First-principles data

crystal; system; theory; remark; result
bare SnO2(110) in the rutile structure; ordered monolayer of the sulfonic acid C18H38O3S (R-SO3H → RSO3* + H*, R = octadecyl, H* on a surface anion), packing density 3.11 molecules/nm², 2 per supercell; rev-vdW-DF2; sensitive to the slab's thickness; "gauche defect count of the molecular tails 0 per cell; average number of bonds to the surface 1.5 per molecule; average O(molecule)–Sn(surface) bond distance 2.15 Å"
bare WC(0001), ending in W; ordered monolayer of the amine C12H27N (R-NH2 → RNH2*, R = dodecyl), packing density 4.55 molecules/nm², 1 per supercell; rev-vdW-DF2; -; "gauche defect count of the molecular tails 0 per cell; average number of bonds to the surface 1 per molecule; d(N_mol–W_surf) 2.33 Å"
pristine (10-10) face of GaN; ordered monolayer of the phosphonic acid C8H19O3P (R-PO(OH)2 → RPO3H* + H*, R = octyl, H* on a surface anion), packing density 4.06 molecules/nm², 2 per supercell; rev-vdW-DF2; protons moved, so the layer isn't quite the equation's product; "gauche defect count of the molecular tails 0 per cell; average number of bonds to the surface 1.5 per molecule; average O(molecule)–Ga(surface) bond distance 1.86 Å"
clean Ru(10-10); ordered monolayer of the phosphonic acid C4H11O3P (R-PO(OH)2 → RPO3H* + ½ H2, R = butyl), packing density 4.36 molecules/nm², 1 per supercell; rev-vdW-DF2; -; "gauche defect count of the molecular tails 0 per cell; average number of bonds to the surface 2 per molecule; average O(molecule)–Ru(surface) bond distance 2.08 Å"
clean Au(111); ordered monolayer of the phosphonic acid C12H24F3O3P (R-PO(OH)2 → RPO3H* + ½ H2, R = 12,12,12-trifluorododecyl), packing density 3.92 molecules/nm², 2 per supercell; rev-vdW-DF2; without the herringbone reconstruction; "gauche defect count of the molecular tails 0 per cell; average number of bonds to the surface 2 per molecule; average O(molecule)–Au(surface) bond distance 2.31 Å"
clean Rh(111); ordered monolayer of the phosphonic acid C12H27O3P (R-PO(OH)2 → RPO3* + H2, R = dodecyl), packing density 3.22 molecules/nm², 1 per supercell; rev-vdW-DF2; -; "gauche defect count of the molecular tails 0 per cell; average number of bonds to the surface 3 per molecule; average O(molecule)–Rh(surface) bond distance 2.05 Å"
clean Ni(111); ordered monolayer of the amine C4H11N (R-NH2 → RNH2*, R = butyl), packing density 3.85 molecules/nm², 1 per supercell; rev-vdW-DF2; -; "gauche defect count of the molecular tails 0 per cell; average number of bonds to the surface 1 per molecule; d(N_mol–Ni_surf) 2.04 Å"
bare AlN(10-10); ordered monolayer of the thiol C11H22S (R-SH → RS* + H*, R = undec-10-enyl, H* on a surface anion), 2.59 molecules per nm², 2 per cell; rev-vdW-DF2; -; "gauche defect count of the molecular tails 0 per cell; average number of bonds to the surface 2 per molecule; average S(molecule)–Al(surface) bond distance 2.50 Å"
bare TiO2(110) in the rutile structure; ordered monolayer of the phosphonic acid C10H6F17O3P (R-PO(OH)2 → RPO3H* + H*, R = 1H,1H,2H,2H-perfluorodecyl, H* on a surface anion), packing density 2.09 molecules/nm², 2 per supercell; rev-vdW-DF2; sensitive to the slab's thickness; "gauche defect count of the molecular tails 0 per cell; average number of bonds to the surface 2 per molecule; average O(molecule)–Ti(surface) bond distance 2.02 Å"
bare tetragonal SrTiO3(001), SrO-ended; ordered monolayer of the carboxylic acid C11H5F17O2 (R-COOH → RCOO* + H*, R = 1H,1H,2H,2H-perfluorodecyl, H* on a surface anion), packing density 3.3 molecules/nm², 1 per supercell; rev-vdW-DF2; -; "gauche defect count of the molecular tails 0 per cell; average number of bonds to the surface 4 per molecule; average O(molecule)–Sr(surface) bond distance 2.68 Å"
pristine (110) face of RuAl; ordered monolayer of the carboxylic acid C7H5F9O2 (R-COOH → RCOO* + ½ H2, R = 1H,1H,2H,2H-perfluorohexyl), packing density 3.19 molecules/nm², 2 per supercell; rev-vdW-DF2; r2SCAN+rVV10's magnetism here may be an artefact; "gauche defect count of the molecular tails 0 per cell; average number of bonds to the surface 2 per molecule; average O(molecule)–Ru(surface) bond distance 2.11 Å"
clean hexagonal La2O3(0001); ordered monolayer of the sulfonic acid C10H5F17O3S (R-SO3H → RSO3* + H*, R = 1H,1H,2H,2H-perfluorodecyl, H* on a surface anion), packing density 3.74 molecules/nm², 2 per supercell; rev-vdW-DF2; includes a rearrangement of the surface; "gauche defect count of the molecular tails 0 per cell; average number of bonds to the surface 4 per molecule; average O(molecule)–La(surface) bond distance 2.88 Å"